| formula | symmetry | case | theory | remark | result |
|---|---|---|---|---|---|
| KRuO4 | I41/a | Rb substituting for K, 1 in 4 | HSE06 hybrid DFT | doubtful: it includes the strain energy of another functional's geometry | substitutional energy 0.0 eV |
| zirconium monosulfide (ZrS) | I41md | - | r2SCAN meta-GGA | - | onset of the high-absorption region (α ≥ 10/μm) 0.818 eV; optical reflectivity at a wavelength of 589 nm 46.64 %; optical constant n at 589 nm 3.298; optical constant k at λ = 589 nm 2.500; optical constant n at 193 nm 2.337; optical constant k at λ = 193 nm 1.620 |
| Ba3HfSn2O9 | P-3m1 | - | GGA-PBEsol | - | elastic constant C13 95.70 GPa; elastic constant C33 282.8 GPa; elastic constant C44 101.2 GPa; isotropic Poisson ratio (VRH) 0.243 |
| (11-20) Ti4NiGaN2 surface | P-6m2 | 7.4 Å slab | r2SCAN meta-GGA | - | work function φ 3.2 eV |
| (100) Cd4ZnSTe4 surface | Imm2 | 6.7 Å slab | r2SCAN meta-GGA | doubtful: the cells may differ in a second way, such as a distortion that only some of them made, so their differences needn't come from the stated change | electron affinity 3.7 eV |
| BaMg2Ag2Ga2 | R-3m | In_{Ga}, 1-in-8 replacement | r2SCAN meta-GGA | - | substitutional energy 0.0 eV |
| ZrRuPdGa | I-4m2 | neutral Ru_{Pd}, cell size N_atoms = 32 | r2SCAN meta-GGA | - | mean density of states in a window of roughly ±0.4 eV centred on EF 0.349 states/eV per atom |
| Ca6TiO8 | Fm-3m | N_{O} (5-fold site), doped with 12.5% nitrogen | DFT-LDA | doubtful: differences from other cells or methods may come from unequal k-meshes, smearings or other settings | largest atomic spin magnetic moment 0.274 μ_B |
| (010) Ag2GeS3 surface | Cc | 12.1 Å slab | r2SCAN meta-GGA | - | E_vac − E_VBM 6.0 eV |
| Sc2Sb2Se3S3 | Pm | - | r²SCAN+rVV10 | - | directionally averaged hole effective mass (harmonic mean) 0.593 mₑ; mixing enthalpy with respect to P21/m ScSbSe3 and P21/m ScSbS3 9.821 meV/atom |
| (100) CaZnAl surface | Imm2 | 9.0 Å slab | r2SCAN meta-GGA | - | work function φ 3.7 eV |
| Ta3Mo3C4 | P4mm | - | PET-OMat-S (machine-learned potential) | - | bulk modulus K 272 GPa |
| (10-10) ScTiIr surface | P-62m | 15.0 Å slab | r2SCAN meta-GGA | - | ⟨dNN⟩ 2.567 Å; film thickness (nucleus to nucleus) 14.11 Å; min. internuclear distance 2.331 Å |
| titanium disulphide (TiS2) | - | 2D sheet | HSE06 hybrid DFT | - | E_vac − E_VBM 6.1 eV |
| Ru3GeSi2 | P4/mmm | neutral Ru_{Si}, 24-atom host supercell, chemical potentials taken from the elemental phases | r2SCAN meta-GGA | - | formation energy 2.8 eV |
| Nb3WC4 | R-3m | Ta_{W}, 1-in-4 replacement | AM05 | doubtful: it includes the strain energy of another functional's geometry | substitutional energy -1.7 eV |
| AgHS | Aem2 | 2D sheet, 2-layer | GW (G₀W₀@r²SCAN) | - | calculated minimum direct band gap 3.576 eV |
| (10-10) Ti6Pb2O surface | P-3m1 | 10.3 Å slab | MACE-MPA-0 (machine-learned potential) | - | specific surface energy 1.2 J m-2 |
| Ni6InSn | P-6m2 | neutral C_{i}, cell size N_atoms = 24 | HSE12s | - | mean density of states in a window of roughly ±0.4 eV centred on EF 0.369 states/eV per atom |
| (11-20) Ti4RuAlN2 surface | P-6m2 | 4.4 Å slab | r²SCAN+SOC | - | work function φ 3.7 eV |
| (110) RhCoNiAl3 surface | P4mm | 6.2 Å slab | r2SCAN meta-GGA | - | mean density of states in a window of roughly ±0.2 eV centred on EF 0.430 states/eV per atom; DOS spin polarization near EF 4.45 %; largest atomic spin magnetic moment 0.851 μ_B |
| (100) Cu4Al surface | P21/m | 8.4 Å slab | TM | - | work function φ 4.3 eV |
| (110) BaCa2Mg surface | P4mm | 5.8 Å slab | optPBE-vdW | - | calculated E_gap 0.0 eV |
| (100) KTlSe2 surface | I4/mcm | 12.0 Å slab | SevenNet-0 (machine-learned potential) | - | specific surface energy 0.1 J m-2 |